Calculated properties

1. orthorhombic YAlO3 (yttrium aluminum oxide) (Pnma): DFT (r2SCAN) r.m.s. amplitude of vibration of yttrium parallel to the a axis at 298 K 0.061 Å, RMS atomic displacement (Y, b axis, 298 K) 0.060 Å, square root of the c-axis mean-square displacement (MSD) of Y at 298 K 0.062 Å, r.m.s. amplitude of vibration of aluminum parallel to the a axis at 298 K 0.057 Å, RMS atomic displacement (Al, b axis, 298 K) 0.054 Å, square root of the c-axis mean-square displacement (MSD) of Al at 298 K 0.056 Å
2. monoclinic Bi2(SO4)3 (C2/c): DFT (r2SCAN) r.m.s. amplitude of vibration of bismuth parallel to the a axis at 298 K 0.098 Å, RMS atomic displacement (Bi, b axis, 298 K) 0.098 Å, square root of the c-axis mean-square displacement (MSD) of Bi at 298 K 0.104 Å, r.m.s. amplitude of vibration of sulfur parallel to the a axis at 298 K 0.092 Å, RMS atomic displacement (S, b axis, 298 K) 0.094 Å, square root of the c-axis mean-square displacement (MSD) of S at 298 K 0.099 Å
3. rhombohedral Ca3FeRhO6 (calcium iron rhodium oxide) (R-3c): r2SCAN+U square root of the c-axis mean-square displacement (MSD) of O at 298 K 0.081 Å, root-mean-square displacement of oxygen perpendicular to the c axis at 298 K 0.087 Å
4. rhombohedral Ac6OsO12 (actinium osmium oxide) (R-3): DFT (r2SCAN) square root of the c-axis mean-square displacement (MSD) of Ac at 298 K 0.072 Å, root-mean-square displacement of actinium perpendicular to the c axis at 298 K 0.075 Å, square root of the c-axis mean-square displacement (MSD) of Os at 298 K 0.061 Å, root-mean-square displacement of osmium perpendicular to the c axis at 298 K 0.065 Å, square root of the c-axis mean-square displacement (MSD) of O at 298 K 0.091 Å, root-mean-square displacement of oxygen perpendicular to the c axis at 298 K 0.094 Å
5. ZnScGaO4 (R3m): DFT (r2SCAN) square root of the c-axis mean-square displacement (MSD) of O at 298 K 0.079 Å, root-mean-square displacement of oxygen perpendicular to the c axis at 298 K 0.074 Å
6. orthorhombic BiMn2O2(PO4) (Pnma): r2SCAN+U r.m.s. amplitude of vibration of phosphorus parallel to the a axis at 298 K 0.087 Å, RMS atomic displacement (P, b axis, 298 K) 0.076 Å, square root of the c-axis mean-square displacement (MSD) of P at 298 K 0.080 Å, r.m.s. amplitude of vibration of oxygen parallel to the a axis at 298 K 0.124 Å, RMS atomic displacement (O, b axis, 298 K) 0.114 Å, square root of the c-axis mean-square displacement (MSD) of O at 298 K 0.103 Å
7. tetragonal SrAgTeF (P4/nmm): DFT (r2SCAN) square root of the c-axis mean-square displacement (MSD) of Ag at 298 K 0.147 Å, root-mean-square displacement of silver perpendicular to the c axis at 298 K 0.153 Å, square root of the c-axis mean-square displacement (MSD) of Sr at 298 K 0.118 Å, root-mean-square displacement of strontium perpendicular to the c axis at 298 K 0.099 Å, square root of the c-axis mean-square displacement (MSD) of Te at 298 K 0.111 Å, root-mean-square displacement of tellurium perpendicular to the c axis at 298 K 0.105 Å
8. V(BF4)2 (C2/m): r2SCAN+U+rVV10 r.m.s. amplitude of vibration of vanadium parallel to the a axis at 298 K 0.123 Å, RMS atomic displacement (V, b axis, 298 K) 0.164 Å, square root of the c-axis mean-square displacement (MSD) of V at 298 K 0.101 Å, r.m.s. amplitude of vibration of boron parallel to the a axis at 298 K 0.120 Å, RMS atomic displacement (B, b axis, 298 K) 0.152 Å, square root of the c-axis mean-square displacement (MSD) of B at 298 K 0.117 Å
9. tetragonal Na4OBr2 (I4/mmm): DFT (r2SCAN) square root of the c-axis mean-square displacement (MSD) of Na at 298 K 0.153 Å, root-mean-square displacement of sodium perpendicular to the c axis at 298 K 0.163 Å, square root of the c-axis mean-square displacement (MSD) of O at 298 K 0.115 Å, root-mean-square displacement of oxygen perpendicular to the c axis at 298 K 0.100 Å, square root of the c-axis mean-square displacement (MSD) of Br at 298 K 0.128 Å, root-mean-square displacement of bromine perpendicular to the c axis at 298 K 0.147 Å
10. C40 TaSi2: DFT (r2SCAN) square root of the c-axis mean-square displacement (MSD) of Ta at 298 K 0.047 Å, root-mean-square displacement of tantalum perpendicular to the c axis at 298 K 0.048 Å, square root of the c-axis mean-square displacement (MSD) of Si at 298 K 0.059 Å, root-mean-square displacement of silicon perpendicular to the c axis at 298 K 0.065 Å
11. Cu3TaTeSe2S (Cm): DFT (r2SCAN) r.m.s. amplitude of vibration of sulfur parallel to the a axis at 298 K 0.095 Å, RMS atomic displacement (S, b axis, 298 K) 0.104 Å, square root of the c-axis mean-square displacement (MSD) of S at 298 K 0.100 Å
12. tetragonal FeTiSbO6 (P4_2nm): r2SCAN+U square root of the c-axis mean-square displacement (MSD) of O at 298 K 0.064 Å, root-mean-square displacement of oxygen perpendicular to the c axis at 298 K 0.074 Å